DFT results

With LAK on r²SCAN geometries, we obtain for an H atom (neighbours Ga at 1.52 Å (which has 3 O); nearest O at 2.16 and 2.41 Å) at interstitial H (charge -1; as H on metal; nearest metals Ga at 1.5 Å, Ga at 2.2 Å, Ga at 2.6 Å, Ga at 3.2 Å and Ga at 3.3 Å) in indium gallium oxide (amorphous, 1 In per 5 Ga) (remark: such values missed their lab check, which had only other elements; a learned potential made the glass; usually not the lowest form at this charge) a quadrupolar coupling C_Q(²H) of 0.083 MHz and a quadrupolar asymmetry of 0.27. With LAK on r²SCAN geometries, we obtain for an H atom (neighbours Ga at 1.58 Å (which has 4 O); nearest O at 2.64 and 2.66 Å) at an O vacancy holding one H (charge +1; as H on metal; the missing O was bonded to 3 Ga; nearest metals Ga at 1.9 Å, Ga at 2.3 Å, Ga at 2.7 Å, Ga at 2.9 Å and Ga at 2.9 Å) in indium gallium oxide (amorphous, 1 In per 2 Ga) (remark: such values missed their lab check, which had only other elements; a learned potential made the glass) a quadrupolar coupling C_Q(²H) of 0.075 MHz and a quadrupolar asymmetry of 0.10. With r²SCAN, we obtain for an H atom (of a hydroxyl; nearest O at 0.989 and 1.82 Å; its O has Ga at 2.10 Å (which has 6 O), In at 2.29 Å (6 O), Zn at 2.32 Å (5 O)) at interstitial H (charge +1; as a hydroxyl; nearest metals Ga at 2.5 Å, Zn at 2.6 Å, Zn at 2.8 Å, In at 2.9 Å and In at 2.9 Å) in a-In–Ga–Zn–O with cation ratio In:Ga:Zn = 2:3:1 (remark: such values missed their lab check, which had only other elements; a learned potential made the glass) a quadrupolar coupling C_Q(²H) of 0.224 MHz and a quadrupolar asymmetry of 0.05. Calculations on an H atom (neighbours In at 1.81 Å (which has 4 O), In at 1.90 Å (5 O); nearest O at 2.51 and 2.59 Å) at interstitial H (charge -1; as H on metal; nearest metals In at 1.8 Å, In at 1.9 Å, Zn at 2.7 Å, Zn at 3.4 Å and In at 3.4 Å) in amorphous In-Ga-Zn oxide (In:Ga:Zn = 5:1:3) with HSE06 on r²SCAN geometries (remark: such values missed their lab check, which had only other elements; a learned potential made the glass; usually not the lowest form at this charge; includes a lasting rearrangement of the glass) yield a quadrupolar coupling C_Q(²H) of 0.073 MHz and a quadrupolar asymmetry of 0.13. Calculations on an H atom (of a hydroxyl; nearest O at 0.991 and 1.80 Å; its O has Zn at 1.96 Å (which has 4 O), Ga at 2.15 Å (5 O), In at 2.31 Å (5 O)) at interstitial H (charge -1; as a hydroxyl; nearest metals Ga at 2.4 Å, In at 2.5 Å, Ga at 2.5 Å, Zn at 2.6 Å and Zn at 2.6 Å) in a-In–Ga–Zn–O with cation ratio In:Ga:Zn = 5:1:6 with LAK on r²SCAN geometries (remark: such values missed their lab check, which had only other elements; a learned potential made the glass; it may ionize in a larger cell; metals trap two of the electrons, and in HSE06 such forms are almost never as stable as charge +1; includes a lasting rearrangement of the glass) yield a quadrupolar coupling C_Q(²H) of 0.216 MHz and a quadrupolar asymmetry of 0.04. Calculations on an H atom (neighbours Ga at 1.55 Å (which has 3 O); nearest O at 2.47 and 2.66 Å) at an O vacancy holding one H (charge +1; as H on metal; the missing O was bonded to 3 Ga; nearest metals Ga at 1.8 Å, Ga at 2.1 Å, Ga at 2.9 Å, Ga at 3.1 Å and Ga at 3.7 Å) in amorphous Ga-Zn oxide (Ga:Zn = 5:1) with r²SCAN (remark: such values missed their lab check, which had only other elements; a learned potential made the glass; includes a lasting rearrangement of the glass) yield a quadrupolar coupling C_Q(²H) of 0.075 MHz and a quadrupolar asymmetry of 0.06. Calculations on an H atom (neighbours In at 1.88 Å (which has 4 O), Zn at 1.99 Å (5 O), In at 2.16 Å (5 O); nearest O at 2.54 and 2.54 Å) at interstitial H (charge -1; as H on metal; nearest metals In at 1.9 Å, Zn at 2.0 Å, In at 2.2 Å, In at 3.0 Å and In at 3.4 Å) in indium zinc oxide (amorphous, 1 In per 1 Zn) with HSE06 on r²SCAN geometries (remark: such values missed their lab check, which had only other elements; a learned potential made the glass; usually not the lowest form at this charge; includes a lasting rearrangement of the glass) yield a quadrupolar coupling C_Q(²H) of 0.032 MHz and a quadrupolar asymmetry of 0.50. With HSE06 on r²SCAN geometries, we obtain for an H atom (of a hydroxyl; nearest O at 0.998 and 1.75 Å; its O has In at 2.18 Å (which has 6 O), In at 2.23 Å (5 O), In at 2.32 Å (5 O)) at interstitial H (charge +1; as a hydroxyl; nearest metals In at 2.6 Å, Ga at 2.7 Å, In at 2.7 Å, In at 2.9 Å and In at 3.0 Å) in amorphous In-Ga-Zn oxide (In:Ga:Zn = 3:1:1) (remark: such values missed their lab check, which had only other elements; a learned potential made the glass) a quadrupolar coupling C_Q(²H) of 0.201 MHz and a quadrupolar asymmetry of 0.04. Calculations on an H atom (of a hydroxyl; nearest O at 1.000 and 1.59 Å; its O has Zn at 1.97 Å (which has 5 O), Zn at 2.00 Å (4 O), Zn at 2.02 Å (4 O)) at interstitial H (charge -1; as a hydroxyl; nearest metals Zn at 2.2 Å, Zn at 2.4 Å, Zn at 2.5 Å, Zn at 2.5 Å and Zn at 2.6 Å) in indium zinc oxide (amorphous, 1 In per 3 Zn) with r²SCAN (remark: such values missed their lab check, which had only other elements; a learned potential made the glass; it may ionize in a larger cell; metals trap two of the electrons, and in HSE06 such forms are almost never as stable as charge +1) yield a quadrupolar coupling C_Q(²H) of 0.185 MHz and a quadrupolar asymmetry of 0.06. Calculations on an H atom (of a hydroxyl; nearest O at 0.979 and 2.02 Å; its O has Ga at 2.21 Å (which has 5 O), In at 2.22 Å (5 O), In at 2.32 Å (5 O)) at an O vacancy holding two H (charge +2; as one H on metal and a hydroxyl; the missing O was bonded to 3 In; nearest metals In at 2.1 Å, In at 2.1 Å, In at 2.2 Å, In at 3.0 Å and In at 3.5 Å) in a-In–Ga–Zn–O with cation ratio In:Ga:Zn = 4:1:1 with r²SCAN (remark: such values missed their lab check, which had only other elements; a learned potential made the glass; the structure isn't a minimum in HSE06) yield a quadrupolar coupling C_Q(²H) of 0.257 MHz and a quadrupolar asymmetry of 0.06. With HSE06 on r²SCAN geometries, we obtain for an H atom (of a hydroxyl; nearest O at 1.014 and 1.55 Å; its O has Zn at 1.94 Å (which has 4 O), Zn at 1.97 Å (4 O), Zn at 2.40 Å (4 O)) at interstitial H (charge +1; as a hydroxyl; nearest metals Zn at 2.3 Å, Zn at 2.4 Å, Zn at 2.5 Å, Zn at 2.6 Å and Zn at 3.1 Å) in amorphous In-Zn oxide (In:Zn = 1:5) (remark: such values missed their lab check, which had only other elements; a learned potential made the glass) a quadrupolar coupling C_Q(²H) of 0.160 MHz and a quadrupolar asymmetry of 0.07. Calculations on an H atom (neighbours Zn at 1.82 Å (which has 3 O), Zn at 1.87 Å (3 O), In at 1.97 Å (5 O); nearest O at 2.70 and 2.73 Å) at an O vacancy holding two H (charge 0; as two H on metals; the missing O was bonded to 1 In and 3 Zn; nearest metals Zn at 1.8 Å, In at 1.9 Å, Zn at 2.0 Å, Zn at 3.2 Å and Zn at 3.2 Å) in low-density amorphous InGaZnO₄ (4.75 g/cm³) with LAK on r²SCAN geometries (remark: such values missed their lab check, which had only other elements; a learned potential made the glass; includes a lasting rearrangement of the glass) yield a quadrupolar coupling C_Q(²H) of -0.042 MHz and a quadrupolar asymmetry of 0.81. Calculations on an H atom (neighbours In at 1.82 Å (which has 3 O), In at 2.04 Å (4 O); nearest O at 2.64 and 2.67 Å; H at 2.29 Å) at an O vacancy holding two H (charge 0; as two H on metals; the missing O was bonded to 3 In; nearest metals In at 2.2 Å, In at 2.3 Å, In at 2.4 Å, In at 3.2 Å and In at 3.2 Å) in In₂O₃ in the amorphous phase with HSE06 on r²SCAN geometries (remark: such values missed their lab check, which had only other elements; a learned potential made the glass) yield a quadrupolar coupling C_Q(²H) of 0.068 MHz and a quadrupolar asymmetry of 0.10. With r²SCAN, we obtain for an H atom (neighbours In at 1.82 Å (which has 5 O), In at 1.94 Å (5 O); nearest O at 2.36 and 2.54 Å) at interstitial H (charge -1; as H on metal; nearest metals In at 1.8 Å, In at 1.9 Å, Ga at 2.8 Å, In at 3.1 Å and In at 3.4 Å) in indium gallium oxide (amorphous, 3 In per 1 Ga) (remark: such values missed their lab check, which had only other elements; a learned potential made the glass; usually not the lowest form at this charge) a quadrupolar coupling C_Q(²H) of 0.076 MHz and a quadrupolar asymmetry of 0.06. With LAK on r²SCAN geometries, we obtain for an H atom (of a hydroxyl; nearest O at 0.972 and 2.18 Å; its O has Zn at 2.07 Å (which has 4 O), In at 2.18 Å (6 O), In at 2.38 Å (5 O)) at interstitial H (charge -1; as a hydroxyl; nearest metals Zn at 2.5 Å, In at 2.5 Å, Zn at 2.5 Å, Zn at 2.6 Å and In at 2.7 Å) in a-In–Ga–Zn–O with cation ratio In:Ga:Zn = 2:1:3 (remark: such values missed their lab check, which had only other elements; a learned potential made the glass; it may ionize in a larger cell; metals trap two of the electrons, and in HSE06 such forms are almost never as stable as charge +1) a quadrupolar coupling C_Q(²H) of 0.277 MHz and a quadrupolar asymmetry of 0.02. Calculations on an H atom (neighbours Zn at 1.75 Å (which has 3 O), Zn at 1.76 Å (3 O), Zn at 2.00 Å (2 O); nearest O at 2.79 and 2.86 Å) at an O vacancy holding one H (charge -1; as H on metal; the missing O was bonded to 1 In and 3 Zn; nearest metals Zn at 1.7 Å, Zn at 1.9 Å, Zn at 2.0 Å, In at 2.4 Å and Zn at 3.6 Å) in a-In–Ga–Zn–O with cation ratio In:Ga:Zn = 1:1:4 with LAK on r²SCAN geometries (remark: such values missed their lab check, which had only other elements; a learned potential made the glass; it may ionize in a larger cell; metals trap two of the electrons, and in HSE06 such forms are almost never as stable as charge +1; includes a lasting rearrangement of the glass) yield a quadrupolar coupling C_Q(²H) of -0.033 MHz and a quadrupolar asymmetry of 0.75. Calculations on an H atom (neighbours Ga at 1.65 Å (which has 3 O), Zn at 2.05 Å (3 O), Zn at 2.11 Å (3 O); nearest O at 2.82 and 2.90 Å) at an O vacancy holding two H (charge +2; as one H on metal and a hydroxyl; the missing O was bonded to 1 Ga and 2 Zn; nearest metals Ga at 1.7 Å, Zn at 2.1 Å, Zn at 2.1 Å, Zn at 2.9 Å and Zn at 3.8 Å) in gallium zinc oxide (amorphous, 1 Ga per 1 Zn) with LAK on r²SCAN geometries (remark: such values missed their lab check, which had only other elements; a learned potential made the glass) yield a quadrupolar coupling C_Q(²H) of 0.057 MHz and a quadrupolar asymmetry of 0.49. With r²SCAN, we obtain for an H atom (neighbours In at 1.87 Å (which has 4 O), In at 2.00 Å (4 O); nearest O at 2.88 and 2.88 Å) at an O vacancy holding one H (charge +1; as H on metal; the missing O was bonded to 3 In and 1 Zn; nearest metals In at 2.2 Å, In at 2.3 Å, Zn at 2.7 Å, In at 2.7 Å and Zn at 3.6 Å) in a-In–Ga–Zn–O with cation ratio In:Ga:Zn = 10:1:1 (remark: such values missed their lab check, which had only other elements; a learned potential made the glass) a quadrupolar coupling C_Q(²H) of 0.058 MHz and a quadrupolar asymmetry of 0.16. With r²SCAN, we obtain for an H atom (of a hydroxyl; nearest O at 1.054 and 1.40 Å; its O has Ga at 1.86 Å (which has 5 O), Ga at 2.02 Å (5 O)) at an O vacancy with two H 2.1 and 4.1 Å away (charge +2; as one H on metal and a hydroxyl; the missing O was bonded to 1 In and 2 Ga; the metals nearest to the vacant site are Ga at 2.4 Å, In at 2.5 Å, Ga at 2.6 Å, In at 3.2 Å and In at 3.3 Å) in amorphous In-Ga-Zn oxide (In:Ga:Zn = 3:2:1) (remark: such values missed their lab check, which had only other elements; a learned potential made the glass) a quadrupolar coupling C_Q(²H) of 0.098 MHz and a quadrupolar asymmetry of 0.13. Calculations on an H atom (of a hydroxyl; nearest O at 0.976 and 1.99 Å; its O has Ga at 1.92 Å (which has 5 O), Ga at 1.96 Å (3 O)) at interstitial H (charge -1; as a hydroxyl; nearest metals Ga at 2.4 Å, Ga at 2.5 Å, Ga at 2.7 Å, Ga at 2.9 Å and Ga at 3.2 Å) in Ga₂O₃ in the amorphous phase with LAK on r²SCAN geometries (remark: such values missed their lab check, which had only other elements; a learned potential made the glass; metals trap two of the electrons; includes a lasting rearrangement of the glass) yield a quadrupolar coupling C_Q(²H) of 0.264 MHz and a quadrupolar asymmetry of 0.05. Calculations on an H atom (neighbours Zn at 1.66 Å (which has 3 O), Zn at 1.68 Å (4 O); nearest O at 2.61 and 2.78 Å) at interstitial H (charge -1; as H on metal; nearest metals Zn at 1.7 Å, Zn at 1.7 Å, Ga at 2.9 Å, Zn at 3.2 Å and Zn at 3.2 Å) in gallium zinc oxide (amorphous, 1 Ga per 5 Zn) with LAK on r²SCAN geometries (remark: such values missed their lab check, which had only other elements; a learned potential made the glass; usually not the lowest form at this charge) yield a quadrupolar coupling C_Q(²H) of -0.042 MHz and a quadrupolar asymmetry of 0.77. Calculations on an H atom (of a hydroxyl; nearest O at 0.978 and 1.84 Å; its O has In at 2.09 Å (which has 5 O), In at 2.16 Å (6 O)) at an O vacancy holding two H (charge +2; as one H on metal and a hydroxyl; the missing O was bonded to 2 In and 1 Zn; nearest metals Zn at 1.8 Å, In at 2.2 Å, In at 2.5 Å, In at 3.4 Å and In at 3.4 Å) in indium zinc oxide (amorphous, 5 In per 1 Zn) with LAK on r²SCAN geometries (remark: such values missed their lab check, which had only other elements; a learned potential made the glass) yield a quadrupolar coupling C_Q(²H) of 0.252 MHz and a quadrupolar asymmetry of 0.07. With LAK on r²SCAN geometries, we obtain for an H atom (neighbours Zn at 1.58 Å (which has 3 O), Ga at 1.72 Å (4 O); nearest O at 2.54 and 2.57 Å) at an O vacancy holding one H (charge -1; as H on metal; the missing O was bonded to 1 In, 1 Ga and 2 Zn; nearest metals In at 1.7 Å, Zn at 2.1 Å, Zn at 2.2 Å, Ga at 2.6 Å and Ga at 3.5 Å) in amorphous In-Ga-Zn oxide (In:Ga:Zn = 1:1:2) (remark: such values missed their lab check, which had only other elements; a learned potential made the glass; metals trap two of the electrons, and in HSE06 such forms are almost never as stable as charge +1) a quadrupolar coupling C_Q(²H) of 0.101 MHz and a quadrupolar asymmetry of 0.15. With LAK on r²SCAN geometries, we obtain for an H atom (neighbours In at 1.86 Å (which has 5 O), Zn at 2.14 Å (4 O); nearest O at 2.62 and 2.85 Å) at an O vacancy holding one H (charge +1; as H on metal; the missing O was bonded to 2 In and 2 Zn; nearest metals Zn at 2.2 Å, Zn at 2.3 Å, In at 2.3 Å, In at 2.6 Å and In at 3.0 Å) in indium zinc oxide (amorphous, 2 In per 1 Zn) (remark: such values missed their lab check, which had only other elements; a learned potential made the glass) a quadrupolar coupling C_Q(²H) of 0.042 MHz and a quadrupolar asymmetry of 0.06.